Computed values

We ran DFT (PBE) on In3AlO6 in R3, #146 (remark: doubtful) and found that its hole effective mass mh* harmonically averaged over directions is 2.688 m₀.
When YScN2 in I41/amd, #141 is calculated with LAK, the hole effective mass mh* harmonically averaged over directions is 0.392 m₀.
When GeHfN2 in R-3m, #166 is calculated with optB88-vdW, the hole effective mass mh* harmonically averaged over directions is 0.274 m₀, the modulus of rigidity (Hill average) is 100.3 GPa, the E_Hill is 248.8 GPa, the elastic stiffness c11 is 328.6 GPa and the elastic stiffness c12 is 79.71 GPa.
We ran DFT (PBEsol) on Sr2HfTiO6 in P4/mmm (+4.5% biaxial strain in the (110) plane, other dimensions held) (remark: doubtful) and found that its hole effective mass mh* harmonically averaged over directions is 1.359 m₀.
When K2PbSnICl5 in Pmmm, #47 is calculated with DFT-LDA, the hole effective mass mh* harmonically averaged over directions is 0.122 m₀.
When CuGaTi2O6 in R3, #146 (+1.6% uniaxial deformation along [1-100], cell otherwise fixed) is calculated with DFT (PBE) (remark: doubtful), the hole effective mass mh* harmonically averaged over directions is 4.667 m₀.
When Mg2ZrO4 in Imma, #74 (+1% [010] uniaxial strain) is calculated with DFT (PBE) (remark: doubtful), the hole effective mass mh* harmonically averaged over directions is 1.686 m₀.
We ran DFT (PBEsol) on HfTi3O8 in C2/m, #12 ((100) biaxial strain, ε = -1%) and found that its hole effective mass mh* harmonically averaged over directions is 3.256 m₀, its strain energy is 2.292 meV per atom and its average of the two in-plane principal stresses (tension taken as positive) is -3.192 GPa.
When MoSeTe in R3m, #160 (+3% [1-100]/[0001] shear strain) is calculated with DFT-LDA, the hole effective mass mh* harmonically averaged over directions is 1.056 m₀.
We ran DFT (PBE) on Hf3Si3N8 in Pm, #6 (remark: doubtful) and found that its hole effective mass mh* harmonically averaged over directions is 1.712 m₀.
We ran DFT (PBEsol) on CaSrSn2O6 in P4/mmm, #123 (remark: doubtful) and found that its hole effective mass mh* harmonically averaged over directions is 0.992 m₀.
When a 2D sheet of GeSe (in-plane uniaxial ε = -0.8%, ⊥ shortest lattice translation) is calculated with LAK (remark: doubtful), the hole effective mass mh* harmonically averaged over directions is 1.549 m₀.
When half-Heusler ScPtSb is calculated with DFT (PBE), the hole effective mass mh* harmonically averaged over directions is 0.196 m₀.
When ScCu2InO4 in P-3m1 (-1% uniaxial strain along [1-100]) is calculated with DFT (PBE) (remark: doubtful), the hole effective mass mh* harmonically averaged over directions is 1.419 m₀.
When Pb3Zn2S3Se2 in R3m, #160 (constrained to the Cd3Zn2S3Se2 lattice) is calculated with revTPSS (remark: doubtful: a control may not isolate what it is meant to, or may not be quite as described), the hole effective mass mh* harmonically averaged over directions is 0.659 m₀.
We ran SCAN on SnGeSTe in R3m, #160 (+2.25% [1-100]/[0001] shear strain) and found that its hole effective mass mh* harmonically averaged over directions is 0.113 m₀.